Calculated properties

## HfCl4 on the (101) surface of α-cristobalite SiO2 carrying 4.9 NH2 groups per nm², associative (non-dissociative) adsorption at 0.61 nm⁻²
RPA+rSE@PBEsol//r2SCAN+rVV10 results
remark: not checked against measurements; the surface is metastable, as it has a lower form
adsorption energy (negative if bound): -1.78 eV